{"compound": "Sc4Ru2RhSn", "space_group": "R-3m", "method": "r²SCAN", "Sn 5s orbital occupancy per atom": 1.3, "mean energy of the filled tin 5s states measured from the Fermi level [eV]": -8.29, "Sn 5p orbital occupancy per atom": 3.1, "mean energy of the filled tin 5p states measured from the Fermi level [eV]": -3.07}